Computed values

PBEsol on HSE06 geometries run on diamond cubic Si (space group Fd-3m), Sn on Si's site next to interstitial Cr, charge +1, spin 5/2, about C2v symmetry, nucleus: Si with 4 Si at 2.33 to 2.35 Å, 4.8 Å from the atom with the most spin, mean of 2 alike finished: spin density integrated over the atom's Voronoi cell = 0.021 electrons
PBEsol on HSE06 geometries run on monoclinic HfO2 (space group P21/c), Nb on Hf's site next to S on O's site, charge -1, spin 1, on the O site with 3 Hf at a mean 2.08 Å, about C1 symmetry, nucleus: Hf with 7 O at 2.05 to 2.26 Å, 3.31 Å from the atom with the most spin finished: spin density integrated over the atom's Voronoi cell = 0.018 electrons
PBEsol on HSE06 geometries run on 4H-SiC, aluminum substitutional on silicon adjacent to a magnesium substitutional on silicon (AlSi–MgSi), 4H polytype, charge -1, spin 1, on the hexagonal site of Si and the quasi-cubic site of Si, about Cs symmetry, nucleus: Si with 4 C at 1.82 to 1.90 Å, 1.82 Å from the atom with the most spin, mean of 2 alike finished: spin density integrated over the atom's Voronoi cell = 0.011 electrons